First-principles data

Q: What does DFT (PBEsol) give for a (110)-oriented surface of Ta2RuCo (P4/mmm, #123) (6.4 Å thick film) (remark: not the ground state)?
A: The nearest-neighbor distance averaged over all atoms is 2.594 Å, the slab thickness between the outermost nuclei is 4.332 Å and the minimum nearest-neighbour distance is 2.450 Å.